Calculated properties

We ran DFT (PBEsol) on Rh(111) with Sb in a quarter of its top layer (remark: the added element's arrangement is assumed) and found that its E_d − E_F (outermost-layer Rh atoms) is -1.83 eV.